Computed values

We ran r2SCAN on α-triphosphorus pentanitride(100) (C2/c) (terminated by N over PN, from the bulk band edges) and found that its electron affinity is 2.6 eV.
When NaNbS₂(101̄0) (P6₃/mmc) (terminated by S over NaNb, from the bulk band edges) is calculated with HSE06, the electron affinity is 3.4 eV.